First-principles data

compound & symmetry & system & method & result \\
\hline
Ge$_{4}$S$_{2}$SeTe & Pm, #6 & point defect Ga$_\text{Ge}$ (next to 2 S and 1 Se), 6.25% Ga doping & rev-vdW-DF2 & calculated largest energy gap near the Fermi level 0.406 eV; calculated E$_{LUMO}$ − E$_{HOMO}$ 0.000 eV \\
NiPdSi$_{2}$ & P2$_{1}$/m, #11 & point defect Au$_\text{Pd}$, on 1 of 8 sublattice sites & DFT (PBEsol) & DOS within ~0.4 eV of E$_{F}$ 0.336 states/eV per atom \\